Ge_{Bi} (site 1 of 2) in trigonal SiBi4Se7 (P-3m1, no. 164) (on 1 of 12 sublattice sites) was studied in rVV10, where its substitution energy equals 0.5 eV.